Formula  Space group  System  Functional  Result
ordered AlSb0.75As0.25  R-3m  -  DFT (PBEsol)  lowest ω_opt(Γ) (< 0 if imaginary) 60.59 cm-1
Ba-Pd-Cu compound BaPd2Cu3  P6/mmm  with the lattice vectors of BaNi2Cu3  r2SCAN meta-GGA  calculated band gap 0.00 eV